NbY6Se12 (space group R-3, no. 148), biaxially strained by -3% in the (0001) plane by MACE-MPA-0 (machine-learned potential) -> energy difference ΔE with respect to the unstrained lattice 11.29 meV per atom, half-trace of the in-plane stress tensor (compression negative) -2.272 GPa
ZnCdTe2 (space group R3m, no. 160), biaxially strained by -1% in the (0001) plane by vdW-DF-cx+U -> energy difference ΔE with respect to the unstrained lattice 1.477 meV per atom, half-trace of the in-plane stress tensor (compression negative) -0.781 GPa
GeSiO4 (space group P-421m), +0.8% biaxial strain in the (100) plane by PBEsol -> energy difference ΔE with respect to the unstrained lattice 1.510 meV per atom, half-trace of the in-plane stress tensor (compression negative) 3.851 GPa
USbAsO6, 2D form, under an in-plane biaxial strain of +3% by HSE06 (remark: doubtful) -> energy difference ΔE with respect to the unstrained lattice 9.617 meV per atom
Zr2TiSn2Se10 (space group P3m1), -2.4% uniaxial strain along [1-100], other dimensions held by PET-MAD-S 1.6+D3(BJ) (machine-learned potential) -> energy difference ΔE with respect to the unstrained lattice 5.127 meV per atom, axial stress under uniaxial loading (tensile positive) -2.820 GPa
MoWO6 (space group R3m, no. 160), biaxially strained by -1% in the (0001) plane by r2SCAN -> energy difference ΔE with respect to the unstrained lattice 2.352 meV per atom, half-trace of the in-plane stress tensor (compression negative) -2.450 GPa
8H-zinc(II) sulfide (space group P6_3mc, no. 186), biaxially strained by -1.2% in the (11-20) plane by MACE-MPA-0 (machine-learned potential) -> energy difference ΔE with respect to the unstrained lattice 2.231 meV per atom, half-trace of the in-plane stress tensor (compression negative) -1.478 GPa
BaHfSb2O8 (space group C2/m), +1.5% biaxial strain in the (001) plane by PBEsol -> energy difference ΔE with respect to the unstrained lattice 1.835 meV per atom, half-trace of the in-plane stress tensor (compression negative) 1.391 GPa
PdO2F2 (space group P-1, no. 2), biaxially strained by +0.8% in the (100) plane by r²SCAN+D3(BJ) -> energy difference ΔE with respect to the unstrained lattice 0.326 meV per atom, half-trace of the in-plane stress tensor (compression negative) 0.825 GPa
Ni4TiZrHfAs3P (space group Pm, no. 6), biaxially strained by -1% in the (001) plane by MACE-MPA-0 (machine-learned potential) -> energy difference ΔE with respect to the unstrained lattice 2.178 meV per atom, half-trace of the in-plane stress tensor (compression negative) -2.294 GPa
Mo8NbTa (space group P4/m, no. 83), (100) biaxial strain, ε_∥ = +1%, ε_⊥ = 0 by CHGNet 0.3.0 (machine-learned potential) -> energy difference ΔE with respect to the unstrained lattice 4.948 meV per atom, half-trace of the in-plane stress tensor (compression negative) 4.574 GPa
Sn3Si2 (space group R3m, no. 160), -0.8% strain applied along the [11-20] axis by GFN1-xTB (tight binding) -> energy difference ΔE with respect to the unstrained lattice 0.344 meV per atom, axial stress under uniaxial loading (tensile positive) -0.481 GPa
LaCsS2 (space group R-3m, no. 166), biaxially strained by +1.6% in the (11-20) plane by PET-OMat-S (machine-learned potential) -> energy difference ΔE with respect to the unstrained lattice 3.774 meV per atom, half-trace of the in-plane stress tensor (compression negative) 1.107 GPa
CoCa8 (space group Fm-3m, no. 225), -1.5% strain applied along the [110] axis by HSE12s -> energy difference ΔE with respect to the unstrained lattice 0.928 meV per atom, axial stress under uniaxial loading (tensile positive) -0.509 GPa
VSc2AsO8 (space group I-4, no. 82), -1% strain applied along the [001] axis by MACE-MPA-0 (machine-learned potential) -> energy difference ΔE with respect to the unstrained lattice 0.507 meV per atom, axial stress under uniaxial loading (tensile positive) -1.523 GPa
D019 Co3W (space group P6_3/mmc, no. 194), (10-10) biaxial strain, ε_∥ = +1.6%, ε_⊥ = 0 by EAM (force field) -> energy difference ΔE with respect to the unstrained lattice -48.96 meV per atom, half-trace of the in-plane stress tensor (compression negative) -1.996 GPa